transition-state theory on r2SCAN+rVV10 predicts that the reaction N-H* + RuCpEt(CO)2 → N-RuEt(CO)2* + CpH (RuCpEt(CO)2 = dicarbonyl(cyclopentadienyl)(ethyl)ruthenium) on a-Si<sub>3</sub>N<sub>4</sub> surface bearing 4.3 NH<sub>2</sub> groups and 4.3 NH groups per nm² (at a gas pressure of 10 Pa, in a 1.16 nm² simulation cell) (remark: not checked against measurements; its edge-sharing tetrahedra may be unusually reactive; one patch of a glass that a learned potential made; the slab has a lower form) has an E<sub>a</sub> for desorption of the gaseous product (Arrhenius, 250 °C) of 0.55 eV, a log10 of the attempt frequency for desorption of the volatile product in s⁻¹ at 250 °C of 17.0 and a log10 of the first-order rate constant for desorption of the gaseous product in s⁻¹ at 250 °C of 11.6.
transition-state theory on ωB97M-V//r2SCAN+rVV10 predicts that the reaction O-H* + Ru(EtCp)(NC4H4) → O-Ru(EtCp)* + pyrrole (Ru(EtCp)(NC4H4) = (ethylcyclopentadienyl)(pyrrolyl)ruthenium) at a full inhibitor layer of (dimethylamino)trimethylsilane (bound by SiMe3(NMe2) + H* → SiC3H9* + C2H7N; 0.7 per nm²) on methylated a-SiO<sub>2</sub> slab modeling SiOCH, bearing 2.8 Si-CH<sub>3</sub> groups and 1.4 OH groups per nm² (at a gas pressure of 10 Pa, in a 1.45 nm² simulation cell) (remark: not checked against measurements; one patch of a glass that a learned potential made; the slab may have a lower form; with estimated vibrations) has an E<sub>a</sub> for desorption of the gaseous product (Arrhenius, 250 °C) of 0.82 eV and a log10 of the first-order rate constant for desorption of the gaseous product in s⁻¹ at 250 °C of 9.6.
transition-state theory on r2SCAN+rVV10 gives the reaction [C6H13S]* + HfCl4 → Cl* + [C6H13S]HfCl3 at a full inhibitor layer of hexanethiol (bound by HexSH + OH* → C6H13S* + H2O; 4.2 per nm²) on amorphous HfO<sub>2</sub> with 6.7×10¹⁴ OH/cm² (at a gas pressure of 10 Pa, in a 1.19 nm² simulation cell) (remark: not checked against measurements; in the adsorbed product the ligand only bridges to the surface; one patch of a glass that a learned potential made; other bonds change too; the separated products may be too high; with estimated vibrations) an E<sub>a</sub> for desorption of the gaseous product (Arrhenius, 250 °C) of 0.93 eV, a log10 of the attempt frequency for desorption of the volatile product in s⁻¹ at 250 °C of 20.5 and a log10 of the first-order rate constant for desorption of the gaseous product in s⁻¹ at 250 °C of 11.6.